DFT results

Within r2SCAN+rVV10 + harmonic transition-state theory on rescaled r2SCAN geometries and vibrations, S diffusing interstitially in tantalum mononitride (TaN) [P-6m2] (ground state S_N with the N atom pushed out, slow axis [001]) (remark: not checked against measurements; the small cell strains the interstitial, raising its energy; the small cell strains the saddle, raising its energy; a lower path may have been missed; most of the impurity would be trapped at vacancies, so a measured diffusivity would be lower) is found to have a log₁₀[D(100 °C)/(m² s⁻¹)] of -90.9, a log₁₀[D(400 °C)/(m² s⁻¹)] of -53.5, a log₁₀[D(800 °C)/(m² s⁻¹)] of -36.2, a diffusion activation energy Q (from the slope of the Arrhenius plot at 400 °C) of 6.21 eV and a log₁₀[D₀/(m² s⁻¹)] at 400 °C of -7.0. Within r²SCAN, an O atom (bonded to 2 Ga and 1 Zn; 3.84 Å from the defect) at interstitial H (charge +1; as a hydroxyl; nearest metals Ga at 2.4 Å, Zn at 2.5 Å, Ga at 2.8 Å, Zn at 2.9 Å and Ga at 3.1 Å) in amorphous In-Ga-Zn oxide (In:Ga:Zn = 3:2:1) (remark: not checked against measurements; a learned potential made the glass; without the cell's charged background, about 0.2 eV higher per unit of positive charge; with the core hole its sign may differ) is found to have an initial-state ΔBE(O 1s) vs. the O mean in the defect-free film of 0.39 eV and a defect-induced initial-state shift in the O 1s binding energy of the same atom of 0.10 eV. Within r2SCAN ΔSCF on r2SCAN+rVV10 geometries, an O atom (bonded to H and C, and to La of the surface; donating an H bond to O) of intact adsorbed HCOOH on hydroxylated h-La2O3(0001) with 10.0 OH nm⁻² (at a coverage of 0.83/nm²) (remark: not checked against measurements; one of several forms of this termination; the surface is metastable, as it has a lower form; at best metastable, as a reacted form is lower; a bond of the surface opens; a little less sure, as it converged slowly) is found to have a change in oxygen 1s binding energy from that of oxygen bonded to hydrogen and carbon in HCOOH vapor of -4.79 eV and a screening part of the O 1s BE shift vs. the O with H and C neighbors in gaseous HCOOH of -2.21 eV. Within rev-vdW-DF2, an EtCp adlayer on Co/Si-terminated CoSi2(110) (supercell area of 1.21 nm²) is found to have a φ (coverage 0.8 nm⁻²) of 4.36 eV, an average QTAIM (Bader) charge per adsorbate at 0.8 nm⁻² of -0.58 e, a φ (coverage 1.6 nm⁻²) of 3.96 eV, an average QTAIM (Bader) charge per adsorbate at 1.6 nm⁻² of -0.62 e, a φ (coverage 2.5 nm⁻²) of 3.86 eV and an average QTAIM (Bader) charge per adsorbate at 2.5 nm⁻² of -1.26 e. The ligand transfer F* + AlCl(CH3)2 → CH3* + AlFCl(CH3), which hands CH3 to a top La atom (originally bonded to 9 F; already with 2 CH3 in place of as many F) on (0001)-oriented LaF3 surface (1.33 nm² supercell) was studied in RPBE//r2SCAN+rVV10 (remark: not checked against measurements), where its binding energy of the reactant on the surface before reaction (negative if bound) equals -0.54 eV and its energy of the adsorbed product state with respect to the separated reactants equals 0.29 eV. Within HSE06, H at an interstitial site next to a substitutional Si dopant in germanium (Ge) (ground-state configuration in each charge state) is found to have a lowest principal elastic dipole moment at charge +1 and E_F = E_v (positive sign: defect expands the lattice) of 2.7 eV, an elastic dipole tensor, middle principal component, q = +1, E_F at VBM, positive if the defect expands the lattice of 2.7 eV and a P_max(q = +1, E_F = E_VBM), largest eigenvalue of the elastic dipole tensor (positive = expansion) of 7.2 eV. the Si-N cleavage reaction in silicon nitride wet etching by aqueous OH⁻ (model cluster SiF3-NHSi(NH2)3) (1 M etchant, 3 more waters treated explicitly, associative channel) was studied in r2SCAN-D4/SMD//B3LYP-D4 (remark: this method missed its lab check; the change with temperature is unreliable; ωB97M-V's Si-N barriers are far below those from measured etch rates), where its common logarithm of the transition-state theory (TST) rate per bond per second in 1 molar etchant at 80 °C equals 5.4. Within LAK on r2SCAN geometries, an O atom (bonded to 1 In and 3 Zn at 1.93 to 2.47 Å) in amorphous InZnO_x (In/Zn = 1/2) (undefected host, quenched structure no. 4) (remark: such values missed their lab check; a learned potential made the glass) is found to have a ¹⁷O QCC (C_Q) of -1.67 MHz. Substitutional W on the Hf site next to substitutional La on the Hf site in monoclinic hafnium dioxide [P21/c] (charge +2, spin 1/2, about C1 symmetry, nucleus: Hf with 7 O at 2.00 to 2.57 Å, 2.19 Å from the atom with the most spin) was studied in PBEsol on HSE06 geometries, where its N↑ − N↓ in the atom's Voronoi cell equals -0.010 electrons. the aqueous cleavage of the B-N bond of B(NH2)2-NHB(NH2)2 (a cluster model of boron nitride) by H3PO4 (3 further explicit waters, etchant at 1 mol/L, associative path) was studied in ωB97M-V/SMD//B3LYP-D4 (remark: this method missed its lab check; the change with temperature is unreliable; probably overstates the barrier, as another protonated group would leave first), where its ΔG‡ at 80 °C (maximum rise in G from the reactants or any prior minimum) equals 49.1 kJ/mol, its common logarithm of the transition-state theory (TST) rate per bond per second in 1 molar etchant at 80 °C equals 5.6, its ΔG‡ at 160 °C (maximum rise in G from the reactants or any prior minimum) equals 53.9 kJ/mol and its common logarithm of the transition-state theory (TST) rate per bond per second in 1 molar etchant at 160 °C equals 6.5. Within ωB97M-V//ωB97X-D3(BJ), gaseous WHEt5 (name: pentaethylhydridotungsten) (remark: not checked against measurements) is found to have a vertical IP of 8.45 eV, an adiabatic IP (cation undergoes rearrangement) of 5.52 eV, a vertical electron affinity (VEA) of 0.40 eV, an EA (adiabatic, to the rearranged anion) of 1.27 eV and a VDE (rearranged anion) of 1.67 eV. Within r2SCAN+rVV10, the reaction O(surface) + F2(g) → 2 F(surface) + 1/2 O2(g) on initially bare rutile SnO2(110), after replacing 2.3 O per nm² by 2 F each (1.29 nm² cell) (remark: not checked against measurements; sensitive to the slab's thickness) is found to have a mean ΔE_rxn from zero up to this coverage of -5.29 eV. Within HSE06, substitutional Mg on the Si site next to a C-on-Si antisite in 4H-silicon carbide [P63mc] (hexagonal and quasi-cubic Si sites, net spin 2 μB at charge 0 and 1 μB at charge -1, metastable configuration at charge -1) (remark: the spin is unsure; such barriers missed their lab check, and real ones can be far lower) is found to have a Marcus barrier height for hole trapping at the defect with charge -1 of 0.11 eV. Within HSE06 on r2SCAN geometries, an In atom (neighbours O at 2.10, 2.16, 2.19 and 2.20 Å; nearest metal In at 3.16 Å; 1.99 Å from the defect) with the most spin in its sphere at an O vacancy with one H 2.6 Å away (charge 0; as H on metal; the missing O was bonded to 3 In; the metals nearest to the vacant site are In at 2.0 Å, In at 2.1 Å, In at 2.3 Å, Zn at 3.3 Å and Zn at 3.3 Å) in amorphous InZnO_x (In/Zn = 5/1) (remark: a learned potential made the glass; it may ionize in a larger cell; this form is never the stable one in HSE06) is found to have a local s spin magnetization inside the PAW sphere of 0.129 electrons, an α minus β p-electron population in the atom's PAW sphere of 0.069 electrons and a net spin of d character in the atom's projector augmented-wave sphere of 0.004 electrons. The reaction Si-O + NH3 → Si-NH2 + H-O of one molecule with one Si-O bond in amorphous ZrSiO4 network (single site chosen for a low-energy product: bond length 1.68 Å, Si under attack bound to 4 O, departing O bound to 1 Si and 2 Zr with angles of 101° and 129° to that bond) was studied in rev-vdW-DF2 on r2SCAN+rVV10 geometries (remark: not checked against measurements; a learned potential made the glass; other bonds change too; the search is unsure in glasses with a metal), where its relative energy ΔE of the reactant complex (free gas + empty glass = 0) equals -1.06 eV. the wet-etch reaction in which aqueous F⁻ breaks the Si-H bond of a Si(SiH3)(SnH3)(OH)-H cluster modeling SiGeSn (1 M etchant, 3 more waters treated explicitly, associative channel) was studied in LC-ωPBE-D3(BJ)/SMD//B3LYP-D4 (remark: this method missed its lab check; the change with temperature is unreliable), where its common logarithm of the transition-state theory (TST) rate per bond per second in 1 molar etchant at 80 °C equals -2.9. Within HSE06, C on Si's site next to Te on Si's site in diamond cubic Si [Fd-3m] (net spin 1 μB at charge +1 and 0 μB at charge 0) (remark: such energies were too low in their lab check) is found to have a classical (Franck-Condon) emission energy for radiative electron capture at charge +1 of 0.50 eV, a vertical defect-to-conduction-band transition energy, initial charge 0 of 0.74 eV, a vertical optical emission energy, defect to valence band, charge 0 before capture of 0.40 eV and a vertical absorption energy for exciting a valence band electron to the defect at charge +1 of 0.64 eV. Within B3LYP-D4/C-PCM, the first intermediate in the aqueous cleavage of the Si-O bond of SiF3-OSn(OH)3 (a cluster model of a silicate of Sn) by HF with H3O⁺ (3 further explicit waters, etchant at 1 mol/L, its parts already together, associative path; at this point: adduct) is found to have a Si–O distance to the leaving group of 1.627 angstrom. Solute Pd atoms in divanadium nitride (V2N) [P-31m] (rich limits from the elemental reference phases or the onset of spontaneous vacancy formation, neglecting secondary compound phases) was studied in optB86b-vdW on r2SCAN geometries (remark: not checked against measurements), where its equilibrium interstitial diffusion activation energy Q in the V-rich limit, measured from its lowest-energy site equals 3.76 eV and its equilibrium interstitial diffusion activation energy Q in the N-rich limit, measured from its lowest-energy site equals 5.41 eV. the aqueous cleavage of the Si-N bond of SiF3-NHCH3 (a cluster model of SiCN) by HF (3 further explicit waters, etchant at 1 mol/L, associative path) was studied in ωB97M-V/C-PCM//B3LYP-D4 (remark: this method missed its lab check; in ωB97M-V/SMD it lies below a neighboring minimum, so is no barrier from that side), where its ΔG(TS2, 2 H transfers) vs. separated reactants at 25 °C equals 5.3 kJ/mol. Within r2SCAN-D4//rev-vdW-DF2, the sublimation 1/2 Ga2(C7H16NO)2(tBu)4(s) → GaC15H34NO(g) (C7H16NO has SMILES CC(C)(C)NCCC[O-]) (crystalline molecular solid, C2/c, 4 formula units per primitive unit cell, crystallographic disorder removed in the model) (remark: the same calculation in rev-vdW-DF2 missed its lab check on differences between like compounds) is found to have a static sublimation energy without vibrational contributions of 114.6 kJ/mol and a ΔH_sub(298 K) estimated as ΔE_static − 2RT of 109.7 kJ/mol. Co(iPr-dad)2 adsorbed on Co/Si-terminated CoSi(100) precovered with 0.6 iPr-dad per nm² (1.56 nm² cell, iPr-dad: 1,4-diisopropyl-1,4-diazabutadiene) was studied in rev-vdW-DF2, where its net Bader charge of the adsorbate equals -0.02 e, its work-function difference between the surface with and without the adsorbate equals -0.41 eV and its wavenumber of the stiffest harmonic adsorbate mode equals 3097 cm⁻¹. Within r²SCAN, IrAl3 [P63/mmc] (Na3As structure, sheared on the (0001) plane in the [-12-10] direction, all other stresses zero) (remark: this method missed its lab check; in r2SCAN an instability sets in before the peak) is found to have a τ_ideal (true shear stress, first peak) of 11.0 GPa and an ideal-strength-to-shear-modulus ratio of 0.185. Within rev-vdW-DF2, H at a subsurface interstitial site of Ru(10-11) (H coverage 10.6 atoms/nm² (7 per cell), most weakly bound atom at its most stable subsurface site within 2.15 Å of the surface, the rest staying adsorbed) is found to have a largest atomic displacement in the host lattice caused by all the cell's hydrogen atoms together of 0.11 angstrom and a substrate distortion energy E_dist per cell from all hydrogen atoms combined of 0.30 eV.